Calculated properties

* Cr2In [I4/mmm]: HSE06 volume 14.2 Å³ per atom
* BeHgCdTe3 [Imm2]: PBEsol hole mass (harmonic mean over directions) 0.139 m_e, shear modulus (Hill average) 18.42 GPa, Young's modulus (Hill average) 48.85 GPa, Poisson's ratio (Hill average) 0.327, longitudinal speed of sound in a polycrystal 3.306 km/s
* HfNb2Te6 [P-31m]: r2SCAN+D3(BJ) density of states within about 0.4 eV of the Fermi level 0.554 states/eV per atom, highest zone-centre vibration of the computed cell 236.3 cm⁻¹, energy of mixing from HfTe2 and NbTe2 in the P-3m1 structure 30.04 meV/atom
* CuInSn [P6_3mc], at the lattice parameters of AuInSn: PBEsol resistivity from phonons at 300 K (in the basal plane) 21.25 μΩ cm, resistivity from phonons at 300 K (along c) 26.89 μΩ cm, electron-phonon coupling constant λ 0.971, electrons' mean free path at 300 K 4.668 nm
* AlNbO4 [Cmmm]: HSE06 formation energy -2.92 eV per atom
* Ti3NbCN3 [P4/mmm]: WC (remark: doubtful: it includes the strain energy of another functional's geometry) formation energy -1.72 eV per atom
* MgPb3O4 [P-43m]: LDA (VWN) calculated smallest direct gap 1.305 eV
* TiNBr [R-3m], -3% uniaxial strain along [11-20], other dimensions held: MACE-MPA-0+D3(BJ) (machine-learned potential) energy relative to the unstrained cell 6.792 meV/atom, uniaxial stress, positive in tension -4.578 GPa
* V3W5 [Im-3m]: r2SCAN (remark: without LO-TO splitting) highest zone-center phonon frequency 304 cm⁻¹
* vanadium digermanide (VGe2) [I4/mmm], [001], [110] shear strain component = +1.8%: PET-MAD-S 1.6 (machine-learned potential) energy relative to the unstrained cell 2.285 meV/atom, shear stress 2.871 GPa
* LiSnP [R-3m]: mBEEF density of states within about 0.2 eV of the Fermi level 0.072 states/eV per atom
* Fr2RbK3H6 [Cm]: r2SCAN+rVV10 (remark: doubtful) mean electron effective mass 0.50 electron masses
* ScPtPdIn [F-43m], biaxial ε_∥ = -1.2%, (111) plane: r2SCAN lowest optical phonon at the zone centre (negative if imaginary) 78.10 cm⁻¹
* FrKBrCl [P2/m]: HSE06 (remark: doubtful) hole mass (harmonic mean over directions) 1.638 m_e
* Mn5Ge [P-3m1]: PET-OMat-S (machine-learned potential) volume 11.7 Å³ per atom
* HfNbPtS6 [P3m1], at the lattice parameters of HfTiPtS6: rVV10 calculated band gap 0.00 eV